First-principles data

Calculations on triclinic AuWSe3 (space group P-1) with r2SCAN+rVV10 yield a volume per atom of 22.4 Å3/atom.